## Ge1 S1 Se1 (P3m1), lattice parameters set to SnSSe values
PBE+D3(BJ) results
average nearest-neighbour interatomic distance: 2.567 Å
average distance from the Ge site to its 6 nearest neighbors: 2.578 Å

## boron subphosphide (R$\bar{3}$m), under uniaxial strain of +1% in the [0001] direction, other dimensions fixed
PBE results
average nearest-neighbour interatomic distance: 1.775 Å
shortest B nearest-neighbour distance: 1.751 Å
longest B bond length in the first coordination shell: 1.919 Å

## Cd7 S5 Se2 (I$\bar{4}$m2), +1.12% [001]/[110] shear strain
PBEsol results
average nearest-neighbour interatomic distance: 2.545 Å
shortest S nearest-neighbour distance: 2.530 Å
longest S bond length in the first coordination shell: 2.535 Å

## sodium indate (P4mm), lattice parameters set to CuInO$_2$ values
PBE results
average nearest-neighbour interatomic distance: 2.140 Å

## cadmium(II) iodide, sheet, +2.25% in-plane biaxial strain
PBEsol results
average nearest-neighbour interatomic distance: 2.995 Å
vertical distance between the top and bottom atoms: 3.325 Å
shortest Cd nearest-neighbour distance: 2.995 Å
longest Cd bond length in the first coordination shell: 2.995 Å

## ordered Sn$_{0.375}$Si$_{0.625}$ (Pm), lattice parameters set to Ge$_3$Si$_5$ values
PBE results
average nearest-neighbour interatomic distance: 2.445 Å
average distance from the Sn site to its 4 nearest neighbors: 2.784 Å

## Br1 Ge1 I1, sheet, +0.5% in-plane biaxial strain
PBEsol results
average nearest-neighbour interatomic distance: 2.864 Å
vertical distance between the top and bottom atoms: 3.296 Å
shortest I nearest-neighbour distance: 2.970 Å
longest I bond length in the first coordination shell: 2.970 Å

## FeNiSi2 (Pmn21), -4.5% biaxial strain in the (001) plane, other dimensions held
PBEsol results
average nearest-neighbour interatomic distance: 2.203 Å
shortest Si nearest-neighbour distance: 2.192 Å
longest Si bond length in the first coordination shell: 2.461 Å

## Au1 Mg2 Ni1 (P4/mmm), ε$_{biax}$ = +1% in the (110) plane, all other strains zero
PBE results
average nearest-neighbour interatomic distance: 2.782 Å
shortest Mg nearest-neighbour distance: 2.782 Å
longest Mg bond length in the first coordination shell: 3.349 Å

## In1 K1 O1 Se1 (Pmm2), under uniaxial strain of +2.4% in the [100] direction, other dimensions fixed
PBEsol results
average nearest-neighbour interatomic distance: 2.370 Å
shortest In nearest-neighbour distance: 2.144 Å
longest In bond length in the first coordination shell: 2.144 Å

## ordered In$_{0.25}$Al$_{0.75}$N (Cm), lattice parameters set to GaAl$_3$N$_4$ values
r²SCAN results
average nearest-neighbour interatomic distance: 1.869 Å
average distance from the In site to its 4 nearest neighbors: 2.059 Å

## V2Pt3SSe9 (P3m1), +2.25% shear strain between [0001] and [1-100]
PBE+D3(BJ) results
average nearest-neighbour interatomic distance: 2.498 Å
shortest Pt nearest-neighbour distance: 2.496 Å
longest Pt bond length in the first coordination shell: 2.506 Å

## Se2 Te2 Ti5 (C2/m), ε$_{biax}$ = -3.6% in the (100) plane, all other strains zero
PBEsol results
average nearest-neighbour interatomic distance: 2.569 Å
shortest Te nearest-neighbour distance: 2.710 Å
longest Te bond length in the first coordination shell: 2.905 Å

## ceria (cerium(IV) oxide) (Fm$\bar{3}$m), +4.5% [110]/[001] shear strain
PBE results
average nearest-neighbour interatomic distance: 2.320 Å
shortest Ce nearest-neighbour distance: 2.320 Å
longest Ce bond length in the first coordination shell: 2.413 Å

## Cd1 O6 Sn5 (P4mm), lattice parameters set to Sn$_5$ZnO$_6$ values
r²SCAN+D3(BJ) results
average nearest-neighbour interatomic distance: 2.203 Å
average distance from the Cd site to its 4 nearest neighbors: 2.202 Å

## CsCdCl3 (Pm-3m), on the lattice of CsCdBr3
r²SCAN results
average nearest-neighbour interatomic distance: 3.004 Å
average distance from the Cl site to its 2 nearest neighbors: 2.775 Å

## F6 La1 Lu1 (P2/m), under uniaxial strain of +2.4% in the [010] direction, other dimensions fixed
PBE results
average nearest-neighbour interatomic distance: 2.273 Å
shortest La nearest-neighbour distance: 2.242 Å
longest La bond length in the first coordination shell: 2.480 Å

## Ba2 S6 Ti1 V1 (P$\bar{3}$m1), under uniaxial strain of +1.5% in the [11$\bar{2}$0] direction, other dimensions fixed
PBEsol results
average nearest-neighbour interatomic distance: 2.564 Å
shortest Ba nearest-neighbour distance: 3.336 Å
longest Ba bond length in the first coordination shell: 3.442 Å

## K1 S2 Ti1 (R$\bar{3}$m), ε$_{biax}$ = +3% in the (11$\bar{2}$0) plane, all other strains zero
PBE results
average nearest-neighbour interatomic distance: 2.700 Å
shortest S nearest-neighbour distance: 2.537 Å
longest S bond length in the first coordination shell: 2.574 Å

## Sc2 Sn1 Te4, sheet
LDA results
average nearest-neighbour interatomic distance: 2.903 Å
vertical distance between the top and bottom atoms: 10.49 Å
a-axis length: 4.142 Å
average distance from the Sc site to its 6 nearest neighbors: 2.907 Å

## ordered Mg$_{0.5}$Cd$_{0.5}$Cl$_2$, sheet
PBEsol results
average nearest-neighbour interatomic distance: 2.536 Å
vertical distance between the top and bottom atoms: 2.930 Å
a-axis length: 3.709 Å
unit-cell parameter b: 12.91 Å
average distance from the Cd site to its 6 nearest neighbors: 2.623 Å

## Fe3 Mn2 Pt3 (Pmm2), lattice parameters set to Mn$_2$Fe$_3$Co$_3$ values
PBEsol results
average nearest-neighbour interatomic distance: 2.326 Å
average distance from the Pt site to its 12 nearest neighbors: 2.452 Å

## thorium hexaboride (Pm$\bar{3}$m), ε$_{biax}$ = +1.6% in the (001) plane, all other strains zero
r²SCAN results
average nearest-neighbour interatomic distance: 1.844 Å
shortest B nearest-neighbour distance: 1.628 Å
longest B bond length in the first coordination shell: 1.784 Å

## La2Ti2O7 (Cmc21), +1.2% shear strain between [010] and [100]
r²SCAN results
average nearest-neighbour interatomic distance: 1.973 Å
shortest La nearest-neighbour distance: 2.418 Å
longest La bond length in the first coordination shell: 3.083 Å